Simulation summary

- Gd3Ga2 [I4/mcm, #140]: DFT (r2SCAN) average Bader charge of Gd 1.23 e, average Bader charge of Ga -1.85 e
- Pd8GaGe2 [C2/m]: DFT (r2SCAN) DOS at E_F 0.40 per eV per atom
- stannite-type CuZn2InS4: hybrid DFT (HSE06) calculated band gap E_g 2.0 eV
- Ti3Mn2Rh [P4/mmm, #123]: DFT (r2SCAN) logarithmic volume derivative of the magnetic moment 8.45, hydrostatic bulk modulus 163 GPa